Calculated properties

Compound & Space group & System & Functional & Result \\
\hline
ordered PdGe0.5Si0.5 (100) & Pmma & 9.8 Å film & PET-OMat-S (machine-learned potential) & surface energy γ 0.5 J m⁻² \\
Zr2PdZn & - & (110) film, about 10 Å thick, with Co for the outermost Pd & DFT (PBEsol) & mean nearest-neighbor separation 2.705 Å; vertical distance between the top and bottom atoms 7.370 Å; minimum distance d_min from a substitution site to any atom in the rest of the slab 2.476 Å \\